DFT results

Within DFT-r2SCAN, YPdCuGe2 (I-4m2) is found to have a Re εr at 633 nm wavelength of -1.2 and an Im(ε) at 633 nm of 15.

Within DFT-r2SCAN, CaMgRh (Pnma) is found to have a Re εr at 633 nm wavelength of -6.5 and an Im(ε) at 633 nm of 17.

Within DFT-r2SCAN, Sc3Pt3Zn (Cmcm) is found to have a Re εr at 633 nm wavelength of -4.2 and an Im(ε) at 633 nm of 14.

Within DFT-r2SCAN, CaBi3O6 (R-3) is found to have a Re εr at 633 nm wavelength of 4.4 and an Im(ε) at 633 nm of 1.1.